{"formula": "amorphous InGaZnO4", "case": "O atom (neighbours Ga at 1.91 Å (which has 5 O), Zn at 2.01 Å (5 O), In at 2.08 Å (4 O); 2.61 Å from the defect) at an O vacancy (charge 0; the missing O was bonded to 2 In, 1 Ga and 1 Zn; nearest metals In at 1.8 Å, Zn at 1.9 Å, Ga at 2.2 Å, In at 2.7 Å and Zn at 3.2 Å), 1 eV broadening, energy scale calibrated to ZnO's measured peak", "xc": "r²SCAN with a full core hole", "remark": "not checked against measurements; a learned potential made the glass", "peak cross-section of the O K-edge absorption (1st of 2 peaks) [Mb]": 1.03, "peak cross-section of the O K-edge absorption (2nd of 2 peaks) [Mb]": 0.63}
{"formula": "amorphous SiO₂ functionalized with Si-CH₃ at 4.1 groups per nm²", "case": "etch step (*O)2Si(CH3)2 + HF(g) + H2O(g) → (*O)2SiF(CH3) + CH4(g) + H2O(g) (HF replacing CH3, with H2O as the proton's relay), at the Si atom initially bonded to two O (1.64, 1.65 Å) and two C (1.84, 1.85 Å), 1.85 Å bond cleaved, 1.45 nm² surface cell", "xc": "transition-state theory on HSE06-D3(BJ)//r²SCAN+rVV10 with a CCSD(T) cluster correction", "remark": "r2SCAN+rVV10 missed its lab check on barriers; may include the release of crowding strain; one patch of a glass that a learned potential made; one site of one small amorphous model", "log10 of the rate constant of crossing the barrier in s⁻¹ (from the adsorbed state, 25 °C)": -27.9, "log10 of the rate constant of crossing the barrier in s⁻¹ (from the adsorbed state, 250 °C)": -11.5, "log10 of the rate constant of crossing the barrier in s⁻¹ (from the adsorbed state, 600 °C)": -2.8}